{"compound": "N_O with added H near the a-Al₂O₃/a-InGa₃Zn₂O₈ interface", "system": "distance from interface 1 into the amorphous InGa₃Zn₂O₈: 2.5 Å", "method": "TASK", "remark": "one site in one model; the passivant doesn't stay bonded at the defect; includes a wider rearrangement of the stack; an unsure charge correction; the same calculation in HSE06 missed its lab check", "trap energy ET − EV for the +6/0 transition, with respect to the a-InGa₃Zn₂O₈ valence band [eV]": 1.09, "trap energy ET − EV for the +5/0 transition, with respect to the a-InGa₃Zn₂O₈ valence band [eV]": 1.16}
{"compound": "an O vacancy with added 2 F near the interface of amorphous HfO2 on amorphous InGa3Zn2O8", "system": "1.0 Å into the amorphous HfO2 from interface 1", "method": "TASK", "remark": "one site in one model; one charge is only metastable; the same calculation in HSE06 missed its lab check", "trap energy ET − EV for the +1/0 transition, with respect to the a-InGa₃Zn₂O₈ valence band [eV]": -0.73}